First-principles data

La2NiGa [P2_1/m, monoclinic] by r2SCAN => n(La 5d) per atom summed over filled states 2.2, La 5d-band center vs. E_F (occupied states) -1.67 eV, n(La 4f) per atom summed over filled states 0.2, La 4f-band center vs. E_F (occupied states) -1.30 eV, n(Ni 3d) per atom summed over filled states 8.8, Ni 3d-band center vs. E_F (occupied states) -1.97 eV
Dy3Cu3Sb4 [I-43d] by r2SCAN => n(Dy 5d) per atom summed over filled states 2.2, mean energy of the filled dysprosium 5d states measured from the valence band edge -2.83 eV, n(Cu 3d) per atom summed over filled states 9.7, mean energy of the filled copper 3d states measured from the valence band edge -3.59 eV, n(Sb 5s) per atom summed over filled states 1.6, mean energy of the filled antimony 5s states measured from the valence band edge -9.57 eV
Ba2TaWO6 [Fm-3m, cubic] by r2SCAN+U => n(Ba 5p) per atom summed over filled states 5.9, mean energy of the filled barium 5p states measured from the valence band edge -12.91 eV, n(Ta 5d) per atom summed over filled states 2.4, mean energy of the filled tantalum 5d states measured from the valence band edge -5.80 eV, n(W 5d) per atom summed over filled states 3.9, mean energy of the filled tungsten 5d states measured from the valence band edge -3.43 eV
NiPdF5 [P-1, triclinic] by r2SCAN+U => n(Ni 3d) per atom summed over filled states 8.1, mean energy of the filled nickel 3d states measured from the valence band edge -2.70 eV, n(Pd 4d) per atom summed over filled states 7.9, mean energy of the filled palladium 4d states measured from the valence band edge -2.83 eV, n(F 2p) per atom summed over filled states 5.6, mean energy of the filled fluorine 2p states measured from the valence band edge -3.95 eV